* Mo2SSe3 in P3m1, +3% biaxial strain in the (0001) plane, other dimensions held: GFN1-xTB (tight binding) (remark: doubtful: it relaxed to a cell whose proportions differ from the given one's by over 8%) elastic strain energy 16.98 meV/atom, average in-plane stress (tensile positive) 4.410 GPa
* Fe3Ga in Pm-3n: LDA net spin moment 1.60 μB per atom
* PdCu4 in Immm, No. 71: BEEF-vdW computed bandgap energy 0.00 eV
* Au2InSn in P4/mmm, No. 123: PBEsol (remark: without LO-TO splitting) highest optical phonon frequency at Γ 168 cm⁻¹